{"compound": "AlSe2Tl", "space_group": "I4/mcm, #140", "system": "under biaxial strain of +0.75% in the (100) plane", "method": "PET-MAD-S 1.6 (machine-learned potential)", "strain energy E_s [meV per atom]": 0.701, "average in-plane stress (σ_xx + σ_yy)/2 (tensile > 0) [GPa]": 0.546}
{"compound": "BaO6Sb2", "space_group": "P-31m, #162", "system": "under biaxial strain of +1.2% in the (0001) plane", "method": "PBE", "strain energy E_s [meV per atom]": 3.420, "average in-plane stress (σ_xx + σ_yy)/2 (tensile > 0) [GPa]": 2.801}
{"compound": "MoSe2Te2W", "space_group": "P-6m2, #187", "system": "under biaxial strain of +0.5% in the (0001) plane", "method": "MACE-MPA-0+D3(BJ) (machine-learned potential)", "strain energy E_s [meV per atom]": 0.541, "average in-plane stress (σ_xx + σ_yy)/2 (tensile > 0) [GPa]": 0.770}
{"compound": "I6PbSrTl2", "space_group": "C2/m, #12", "system": "under biaxial strain of -4.5% in the (001) plane", "method": "PET-MAD-S 1.6 (machine-learned potential)", "strain energy E_s [meV per atom]": 16.94, "average in-plane stress (σ_xx + σ_yy)/2 (tensile > 0) [GPa]": -1.498}
{"compound": "AuF4Na", "space_group": "I4/mcm, #140", "system": "under biaxial strain of +1% in the (110) plane", "method": "PBEsol", "strain energy E_s [meV per atom]": 0.614, "average in-plane stress (σ_xx + σ_yy)/2 (tensile > 0) [GPa]": 0.674}
{"compound": "CdHgSSe", "space_group": "R3m, #160", "system": "-4.5% biaxial (0001) strain at constant perpendicular cell length", "method": "Stillinger-Weber (force field)", "strain energy E_s [meV per atom]": 50.59, "average in-plane stress (σ_xx + σ_yy)/2 (tensile > 0) [GPa]": -7.309}
{"compound": "Ge2N4Si", "space_group": "Cc, #9", "system": "strained +2.4% in shear between [100] and [010]", "method": "PBE", "strain energy E_s [meV per atom]": 3.182, "shear component of the stress tensor [GPa]": 3.866}
{"compound": "Li3NaNb2O12Ta2", "space_group": "Cm, #8", "system": "under biaxial strain of -1.5% in the (001) plane", "method": "CHGNet 0.3.0+D3(BJ) (machine-learned potential)", "strain energy E_s [meV per atom]": 2.571, "average in-plane stress (σ_xx + σ_yy)/2 (tensile > 0) [GPa]": -1.695}
{"compound": "Ba2YNbO6", "space_group": "Fm-3m", "system": "-1.5% biaxial strain in the (110) plane", "method": "PBE", "strain energy E_s [meV per atom]": 6.094, "average in-plane stress (σ_xx + σ_yy)/2 (tensile > 0) [GPa]": -4.135}
{"compound": "low quartz (O2Si)", "system": "-3% biaxial (0001) strain at constant perpendicular cell length", "method": "PET-MAD-S 1.6 (machine-learned potential)", "strain energy E_s [meV per atom]": 6.978, "average in-plane stress (σ_xx + σ_yy)/2 (tensile > 0) [GPa]": -3.131}
{"compound": "Ti2N2O", "space_group": "Cmc21", "system": "-1% uniaxial strain along [100]", "method": "PBE", "strain energy E_s [meV per atom]": 0.558, "uniaxial stress σ (positive in tension) [GPa]": -1.053}
{"compound": "In5GaAs6", "space_group": "Cm", "system": "+4.5% shear strain between [001] and [010]", "method": "TPSS", "strain energy E_s [meV per atom]": 5.061, "shear component of the stress tensor [GPa]": 1.311}
{"compound": "Ba2O6RuZr", "space_group": "Fm-3m, #225", "system": "under biaxial strain of -3% in the (001) plane", "method": "PBE", "remark": "doubtful", "strain energy E_s [meV per atom]": 30.53}
{"compound": "HfN5Ti3V", "space_group": "Cm, #8", "system": "under biaxial strain of +2% in the (100) plane", "method": "r2SCAN", "remark": "doubtful", "strain energy E_s [meV per atom]": 12.65}
{"compound": "ordered Ge0.5Si0.5O2", "space_group": "Cmmm, #65", "system": "+2% strain applied along the [001] axis", "method": "rigid-ion Morse (force field)", "strain energy E_s [meV per atom]": 4.347, "uniaxial stress σ (positive in tension) [GPa]": 7.693}
{"compound": "NiAgCu2", "space_group": "I-4m2", "system": "-1.2% uniaxial strain along [110]", "method": "EAM (force field)", "strain energy E_s [meV per atom]": 0.415, "uniaxial stress σ (positive in tension) [GPa]": -0.887}